DFT results

## gaseous XeF⁺, singlet, cation of: xenon monofluoride
ωB97X-D3(BJ) results
Hirshfeld partial charge on xenon: 1.00 e
Hirshfeld partial charge on fluorine: 0.00 e

## gaseous XeF3, name: xenon trifluoride
ωB97X-D3(BJ) results
Hirshfeld partial charge on xenon: 0.71 e
lowest Hirshfeld (stockholder) charge at any one fluorine centre: -0.26 e
maximum Hirshfeld partial charge among the F atoms: -0.19 e
spin population (Hirshfeld) of the xenon atom: 0.29
lowest Hirshfeld atomic spin density among the F atoms: 0.03
highest Hirshfeld-partitioned spin population at a single F center: 0.66